Computed values

Within RPBE, the (10-10) surface of hexagonal GaV2C (space group P63/mmc) is found to have a RPBE E_ads(N2, molecular) of -0.38 eV. monoclinic CrHoO4Br (space group C2/m) was studied in r2SCAN+rVV10, where its atomic volume equals 16.0 Å^3/atom. Interstitial S (S_i) in rhombohedral InY3O6 (space group R-3) was studied in the study of a defect (r2SCAN, against HSE06's band edges), where its formation energy of the defect with the Fermi level at mid-gap, under growth conditions that favour it equals 3.01 eV and its midgap interstitial formation energy E_form relative to the elemental phase equals 2.55 eV. olivine-type Mg2SiS4 was studied in DFT-r2SCAN, where its depth of the in-gap state of the self-trapped hole equals 0.79 eV and its E_ST (hole) equals 0.09 eV. The (001) surface of ZnAs (space group Pbca) was studied in band alignment in G0W0 (on r2SCAN's bands) (remark: about 0.4 eV less on a face of like energy), where its G0W0 ionization potential equals 5.16 eV and its depth of the G0W0 quasiparticle conduction band edge below the vacuum level equals 4.28 eV. orthorhombic sodium tetrachlorogallate (space group P212121) was studied in r2SCAN+rVV10, where its total magnetic moment per atom equals 0.00 μB/atom. orthorhombic Ta16Cu9O48 (space group Fmmm) was studied in DFT-r2SCAN (remark: the magnetic order is undecided), where its largest atomic magnetic moment equals 0.64 μ_B, its magnetization equals 0.10 T, its magnitude of the spin polarization at the Fermi level equals 100 % and its energy gain of the FM state over the most stable alternative spin configuration equals 2 meV per magnetic atom. stannite CdCu2GeTe4 was studied in a learned potential, on slabs that it relaxed and DFT didn't, where its Wulff-averaged surface energy from slabs optimized by a machine learning interatomic potential without DFT relaxation equals 0.50 J m⁻², its fractional contribution of the dominant facet family to the Wulff surface area, using MLFF-relaxed rather than DFT-relaxed slabs equals 37 %, its Wulff shape flatness (MLIP-relaxed slabs, no DFT relaxation) equals 1.291, its equilibrium morphology elongation (slabs optimised with an ML potential, not with DFT) equals 1 and its sphericity of the equilibrium crystal shape from slabs relaxed with a machine-learning potential rather than DFT equals 0.95. Within DFT-r2SCAN, Sc3Se2S2 (space group C2/m) is found to have an atomic volume of 21.3 Å^3/atom. RuP (space group Pnma) was studied in DFT-r2SCAN, where its mass density equals 8.13 g cm⁻³, its formation energy with respect to competing phases equals -25 meV per atom, its crystal binding energy relative to isolated atoms equals 5.47 eV/atom and its D(E_F) equals 0.19 per eV per atom. As measured, it has a density of 8.194 g/cm³ (x-ray). Within r2SCAN+rVV10, NaSmCoWO6 (space group P21) is found to have a heat of formation of -2.56 eV/atom. Within DFT-r2SCAN, monoclinic neodymium tantalate (space group C2/c) is found to have a G of 69 GPa and an E-modulus of 180 GPa. Within r2SCAN+rVV10, cubic InAc4Te3 (space group Pm-3m) is found to have an elongation of the Wulff shape of 1, a degree of flatness of the equilibrium particle shape of 1, an average surface energy of the equilibrium crystal shape of 0.622 J m⁻² and a formation energy of a 5 nm nanoparticle of -1.293 eV/atom. Interstitial H (H_i) in tetragonal Hg4MgSe5 (space group I-4m2) was studied in a hydrogen-like model (on r2SCAN+rVV10's band mass) (remark: a hydrogen-like estimate), where its distance of the deepest charge transition level from the closer band edge equals 0.00 eV and its donor ionization energy ΔE_D from the conduction band edge equals 0.00 eV. Within DFT-r2SCAN, La2Cu4Ge3As (space group P4mm) is found to have a G of 54 GPa and an E-modulus of 137 GPa. orthorhombic GaCdON (space group Pna21) was studied in DFT-HSE06, where its calculated VBM–CBM gap equals 1.69 eV. Within DFT-r2SCAN, the (210) surface of ScOsB2 (space group Pnma) is found to have a surface formation energy of 2.41 J m⁻². Within r2SCAN+rVV10, a neutral Te vacancy in PbY2Te4 (space group P2/m) is found to have a total magnetic moment change ΔM upon vacancy formation of 0.00 μ_B. tetragonal Al5CuW2 (space group P-4m2) was studied in r2SCAN+rVV10, where its heat of formation equals -0.18 eV/atom. Within r2SCAN+rVV10, orthorhombic AgC3ON3 (space group Pbca) is found to have a heat of formation of 0.39 eV/atom. The (21-31) surface of rhombohedral WTa6 (space group R-3) was studied in DFT-PBEsol, where its surface formation energy equals 2.72 J m⁻². Within DFT-HSE06, rhombohedral In2C3N6 (space group R-3c) is found to have a calculated lowest direct bandgap of 3.39 eV. Within r2SCAN+rVV10, monoclinic Zn3IrSr3 (space group C2/m) is found to have a heat of formation of -0.26 eV/atom. Within r2SCAN+rVV10, orthorhombic In4SrLi (space group Cmcm) is found to have a heat of formation of -0.40 eV/atom. Within r2SCAN+rVV10, CdGeI4 (space group C2/m) is found to have a G of 9 GPa and an E-modulus of 24 GPa. Within r2SCAN+rVV10, monoclinic GeSi2Se6 (space group C2/c) is found to have an elongation of the Wulff shape of 1.19, a degree of flatness of the equilibrium particle shape of 1.4, an average surface energy of the equilibrium crystal shape of 0.42 J m⁻², a formation energy of a 5 nm nanoparticle of -0.291 eV/atom and a sphericity of the Wulff shape of 0.90. Interstitial N (N_i) in hexagonal nickel nitride was studied in DFT-r2SCAN, where its binding energy of a single interstitial N atom equals -1.26 eV, its effective volume of one added nitrogen atom equals 7.7 Å^3 and its difference in total cell magnetic moment (with minus without one interstitial N atom) equals 0.00 μ_B. Within DFT-r2SCAN, tetragonal ReGa16Bi7S32 (space group I4) is found to have an atomic volume of 24.5 Å^3/atom. The (10-12) surface of YHf2N3 (space group P-3m1) was studied in DFT-PBEsol, where its surface formation energy equals 1.56 J m⁻². Within DFT-HSE06, Ba5(BO3)3(CN) (space group C2221) is found to have a calculated lowest direct bandgap of 5.12 eV, a calculated band gap including spin-orbit coupling of 5.11 eV, a mass density of 4.76 g cm⁻³ and a formation energy with respect to competing phases of 29 meV per atom. Within DFT-r2SCAN, the (10-12) surface of hexagonal BiAgBa (space group P63/mmc) is found to have a vacuum work function of 3.37 eV. Within a hydrogen-like model (on r2SCAN's band mass), interstitial Mg (Mg_i) in cubic CaSr3O4 (space group Pm-3m) (remark: a hydrogen-like estimate) is found to have a distance of the deepest charge transition level from the closer band edge of 0.02 eV.